Task: estimate the PBE result for NbRbBr$_{3}$ (space group P6$_{3}$/mmc).
Answer: largest site-resolved magnetic moment 1.33 μB, magnetization 0.00 T and energy of the lowest non-ferromagnetic order relative to the ferromagnetic state -133 meV per magnetic atom

Task: estimate the PBE result for NaSiBO$_{4}$ (space group Pc).
Answer: calculated E$_{g}$ 5.45 eV

Task: estimate the r2SCAN+rVV10 result for Na2AuBi (space group P41212).
Answer: enthalpy of formation -0.24 eV atom⁻¹

Q: What does PBE give for Mn3NiP4 (space group Pm)?
A: The largest site-resolved magnetic moment is 0.49 μB, the magnetization is 0.00 T, the magnitude of the spin polarisation P at the Fermi energy is 0.0 % and the energy of the lowest non-ferromagnetic order relative to the ferromagnetic state is -88 meV per magnetic atom.

Task: estimate the PBEsol+DMFT at 600 K with a fixed double counting, paramagnetic result for NaNi2S2 (space group I4/mmm) (double counting: fixed, kelvin: 600).
Answer: DMFT-calculated electronic gap of the paramagnet 0.0 eV, DMFT quasiparticle mass enhancement m*/m$_{b}$ 1.7, DMFT electronic specific heat coefficient per formula unit 20.4 mJ/(mol K²), largest long-lived local moment along one axis in paramagnetic DMFT 0.3 μB and largest instantaneous local magnetic moment along one axis from DMFT 1.07 μB

Task: estimate the r2SCAN+U+rVV10 result for MnMgCl$_{4}$ (space group P2/c).
Answer: largest site-resolved magnetic moment 4.49 μB, magnetization 0.00 T and energy of the lowest non-ferromagnetic order relative to the ferromagnetic state -1 meV per magnetic atom

Task: estimate the r²SCAN result for Cu$_{2}$ZrHfP$_{2}$ (space group P$\bar{3}$m1).
Answer: K$_{0}$ 169 GPa

Q: What does r²SCAN give for Be$_{2}$TaC$_{2}$ (space group I4/mmm)?
A: The volume is 8.1 Å^3/atom.